Simulation summary

crystal & space group & case & functional & remark & result \\
\hline
Mo4 Nb1 Ta3 & No. 229 & - & HSE12+SOC & - & near-Fermi-level density of states (DOS, window half-width ≈ 0.4 eV) 0.599 states/eV per atom; mixing energy relative to Ta3Mo5 and Ta3Nb5 in the Im-3m structure -46.14 meV/atom \\
H4 Na2 Ni1 & No. 139 & - & vdW-DF-cx & - & near-Fermi-level density of states (DOS, window half-width ≈ 0.4 eV) 0.154 states/eV per atom \\
L12 Pt3Al & - & point defect Si_Al, 1 out of 8 & r2SCAN+SOC & - & near-Fermi-level density of states (DOS, window half-width ≈ 0.4 eV) 0.527 states/eV per atom \\
Ir3 Ru1 & No. 12 & point defect Ru_Ir[0] (site 3 of 3), 32-atom simulation cell & r2SCAN+D3(BJ)-ATM+SOC & - & near-Fermi-level density of states (DOS, window half-width ≈ 0.4 eV) 0.884 states/eV per atom \\
Mo1 Nb2 Se8 W1 & No. 187 & point defect Ta_Nb, 1 out of 6 & GFN1-xTB (tight binding) & doubtful: it relaxed to a cell whose proportions differ from the given one's by over 8% & near-Fermi-level density of states (DOS, window half-width ≈ 0.4 eV) 0.572 states/eV per atom \\
SrZnSi & P63/mmc & neutral Sr vacancy, 24-atom cell & mBEEF & - & near-Fermi-level density of states (DOS, window half-width ≈ 0.4 eV) 0.342 states/eV per atom \\
C5 Nb1 Ta2 Ti2 & No. 166 & point defect W_Ti, 1 out of 8 & PBEsol & - & near-Fermi-level density of states (DOS, window half-width ≈ 0.4 eV) 0.311 states/eV per atom \\
Co1 Ga1 Y1 & No. 157 & point defect Hg_Ga, 1 out of 9 & PBEsol & doubtful: the cells may differ in a second way, such as a distortion that only some of them made, so their differences needn't come from the stated change & near-Fermi-level density of states (DOS, window half-width ≈ 0.4 eV) 0.851 states/eV per atom \\
Cu1 In7 La2 & No. 99 & point defect Ag_Cu, 1 out of 4 & HSE12s & - & near-Fermi-level density of states (DOS, window half-width ≈ 0.4 eV) 0.324 states/eV per atom \\
Ag1 In2 & No. 225 & point defect In_Ag[0], 24-atom simulation cell & optB88-vdW & doubtful & near-Fermi-level density of states (DOS, window half-width ≈ 0.4 eV) 0.404 states/eV per atom \\
Pt1 Ti3 & No. 223 & point defect Y_Pt, dopant: Y, 25% & r²SCAN & doubtful: the average over energy may be far from the value at the Fermi level itself, and can even change the other way & near-Fermi-level density of states (DOS, window half-width ≈ 0.4 eV) 1.157 states/eV per atom \\
Se1 Si2 Te1 Zr2 & No. 99 & - & PBEsol & - & near-Fermi-level density of states (DOS, window half-width ≈ 0.4 eV) 0.179 states/eV per atom; VRH shear modulus G 65.44 GPa; E_Hill 156.9 GPa; single-crystal elastic constant C11 219.2 GPa; single-crystal elastic constant C12 56.35 GPa; single-crystal elastic constant C13 58.84 GPa \\
Co1 Pt4 & No. 139 & point defect Va_Pt[0] (next to 12 Pt), 25-atom simulation cell & HSE06 & - & near-Fermi-level density of states (DOS, window half-width ≈ 0.4 eV) 0.524 states/eV per atom; spin polarisation of the electronic states near the Fermi level -13.34 %; net spin magnetisation per cell 17.07 μB; maximum site-projected spin moment 2.416 μB \\
HfRuRhIn & F-43m & neutral Hf vacancy, 32-atom cell & r²SCAN & - & near-Fermi-level density of states (DOS, window half-width ≈ 0.4 eV) 0.381 states/eV per atom \\
SrNiSi2 & R3m & neutral H interstitial, 32-atom cell & r2SCAN+SOC & - & near-Fermi-level density of states (DOS, window half-width ≈ 0.4 eV) 0.264 states/eV per atom \\
La2BiO2 & I4/mmm & B substituting for O, 1 in 10 & PBEsol & - & near-Fermi-level density of states (DOS, window half-width ≈ 0.4 eV) 0.240 states/eV per atom \\